Simulation summary

Within PBEsol, the Sc3In2N5(1 0 0) surface (C2/m) (14.0 Å thick film) is found to have an ionization energy of 3.84 eV.
the rock salt lithium chloride(0 0 1) surface (15.4 Å thick film) was studied in HSE06, where its ionization energy equals 8.06 eV.